Simulation summary

Al₇GaLa₂ (P4̄m2) was studied in PBEsol, where its lattice parameter a equals 4.316 Å and its cell parameter along the c axis equals 11.09 Å.
Within r²SCAN, Zr₃As₂ (Pnma) is found to have a lattice parameter a of 10.59 Å, a unit-cell parameter b of 3.764 Å, a cell parameter along the c axis of 10.14 Å, a theoretical density of 6.959 g/cc, a mean nearest-neighbour (NN) spacing of 2.729 Å and a shortest interatomic distance d_min of 2.704 Å.
HfMo2O8 (C2/m) was studied in r2SCAN+D3(BJ), where its lattice parameter a equals 9.710 Å, its unit-cell parameter b equals 5.975 Å, its cell parameter along the c axis equals 5.477 Å, its theoretical density equals 5.222 g/cc, its mean nearest-neighbour (NN) spacing equals 1.787 Å and its mean separation ⟨d⟩ between hafnium and its 6 closest neighbors equals 2.055 Å.
Zirconium on the scandium site in TiSc₄N₄ (I4/m) (site fraction 1/16) was studied in r²SCAN, where its lattice parameter a equals 7.020 Å, its cell parameter along the c axis equals 4.508 Å, its doped-site bond distance d_avg, averaged over the 5 nearest neighbours equals 2.246 Å and its relative change in volume per atom equals 0.343 %.
Barium on the strontium site in LaSrSi₄ (I4̄m2) (site fraction 1/9) was studied in r²SCAN, where its lattice parameter a equals 4.457 Å, its cell parameter along the c axis equals 13.61 Å, its doped-site bond distance d_avg, averaged over the 12 nearest neighbours equals 3.334 Å and its relative change in volume per atom equals 0.649 %.
L21 SnNiRh₂ was studied in PBEsol, where its lattice parameter a equals 6.107 Å, its theoretical density equals 11.17 g/cc, its mean nearest-neighbour (NN) spacing equals 2.645 Å and its shortest interatomic distance d_min equals 2.645 Å. In experiments on it, a = 6.136 Å (L2_1 Heusler, 293 K).
Within r2SCAN+rVV10, P substituting for Se in Sn2PtSe6 (P-31m) (1 in 18) is found to have a lattice parameter a of 6.556 Å, a cell parameter along the c axis of 6.008 Å, a doped-site bond distance d_avg, averaged over the 3 nearest neighbours of 2.517 Å and a relative change in volume per atom of -1.438 %.
Within rVV10, UO₂F₂ (uranyl difluoride) (R3̄m) is found to have a lattice parameter a of 4.259 Å and a cell parameter along the c axis of 14.87 Å. When UO2F2 (R-3m) is measured, a = 4.21, c = 15.72 Å.
Au₆PtMg (C2/m) was studied in r²SCAN, where its lattice parameter a equals 5.709 Å, its unit-cell parameter b equals 5.709 Å and its cell parameter along the c axis equals 8.867 Å.
Au substituting for Hg in CdHgOSe (Pca21) (1 in 8) was studied in PBEsol, where its lattice parameter a equals 6.645 Å, its unit-cell parameter b equals 7.924 Å, its cell parameter along the c axis equals 6.361 Å, its mean dopant–nearest-neighbour distance equals 2.111 Å and its relative change in volume per atom equals -0.993 %.
Pt5Zn (P4/mmm) was studied in r²SCAN, where its lattice parameter a equals 2.775 Å, its cell parameter along the c axis equals 11.63 Å, its theoretical density equals 19.30 g/cc, its mean nearest-neighbour (NN) spacing equals 2.719 Å and its shortest interatomic distance d_min equals 2.662 Å.
Within PBEsol, Cu₃Ni₄Co (P3m1) is found to have a lattice parameter a of 2.465 Å, a cell parameter along the c axis of 16.31 Å, a theoretical density of 9.370 g/cc, a mean nearest-neighbour (NN) spacing of 2.447 Å and a shortest interatomic distance d_min of 2.418 Å.
Within r²SCAN, antimony on the zinc site (next to 2 S and 2 Se) in Zn₃Cd₂S₂Se₃ (Imm2) (site fraction 1/9) is found to have a lattice parameter a of 4.151 Å, a unit-cell parameter b of 4.029 Å, a cell parameter along the c axis of 29.13 Å, a doped-site bond distance d_avg, averaged over the 4 nearest neighbours of 2.786 Å and a relative change in volume per atom of 2.981 %.
Ge₅Si (C2) was studied in r²SCAN, where its lattice parameter a equals 8.340 Å, its unit-cell parameter b equals 8.354 Å and its cell parameter along the c axis equals 7.032 Å.
PtCo₂V (P4/mmm) was studied in r²SCAN (remark: doubtful), where its lattice parameter a equals 3.683 Å and its cell parameter along the c axis equals 3.660 Å.
B substituting for Si (next to 2 Ge and 2 Si) in SnGe3Si6 (I-4m2) (1 in 30) was studied in r²SCAN, where its lattice parameter a equals 3.937 Å, its cell parameter along the c axis equals 28.09 Å, its doped-site bond distance d_avg, averaged over the 4 nearest neighbours equals 2.118 Å and its relative change in volume per atom equals -1.705 %.
Within HSE06, copper on the zinc site in K₂ZnBr₄ (dipotassium tetrabromozincate) (P2₁/m) (25% Cu-doped) is found to have a lattice parameter a of 7.478 Å, a unit-cell parameter b of 7.507 Å, a cell parameter along the c axis of 9.167 Å, a doped-site bond distance d_avg, averaged over the 4 nearest neighbours of 2.401 Å and a relative change in volume per atom of -0.813 %.
IrCs₂Cl₄Br₂ (I4/mmm) was studied in r²SCAN, where its lattice parameter a equals 7.570 Å, its cell parameter along the c axis equals 9.906 Å, its theoretical density equals 4.445 g/cc, its mean nearest-neighbour (NN) spacing equals 2.666 Å and its shortest interatomic distance d_min equals 2.347 Å.
Within PBEsol, SnGe5Si2 (P3m1) is found to have a lattice parameter a of 4.020 Å and a cell parameter along the c axis of 26.67 Å.
Zirconium on the scandium site in Al₈NiSc₂ (P4/mmm) (site fraction 1/8) was studied in r²SCAN, where its lattice parameter a equals 4.110 Å, its cell parameter along the c axis equals 10.69 Å, its doped-site bond distance d_avg, averaged over the 12 nearest neighbours equals 2.896 Å and its relative change in volume per atom equals 0.000 %.
Within r²SCAN, calcium on the lanthanum site in Zn₂ScLa (P4/mmm) (site fraction 1/8) is found to have a lattice parameter a of 3.492 Å, a cell parameter along the c axis of 7.225 Å, a doped-site bond distance d_avg, averaged over the 14 nearest neighbours of 3.378 Å and a relative change in volume per atom of -0.368 %.
Within PBEsol, SnPd₂Te₃Se₃ (Cm) is found to have a lattice parameter a of 12.29 Å, a unit-cell parameter b of 3.982 Å and a cell parameter along the c axis of 8.586 Å.
Magnesium on the silver site in Cu₂AgSbSe₄ (I4̄2m) (site fraction 1/4) was studied in r²SCAN, where its lattice parameter a equals 5.844 Å, its cell parameter along the c axis equals 11.39 Å, its doped-site bond distance d_avg, averaged over the 4 nearest neighbours equals 2.595 Å and its relative change in volume per atom equals 0.647 %.
Within r²SCAN, mercury on the indium site in In₂Ag₂SeTe₃ (C2) (site fraction 1/8) is found to have a lattice parameter a of 14.15 Å, a unit-cell parameter b of 6.399 Å, a cell parameter along the c axis of 6.365 Å, a doped-site bond distance d_avg, averaged over the 4 nearest neighbours of 2.793 Å and a relative change in volume per atom of -0.408 %.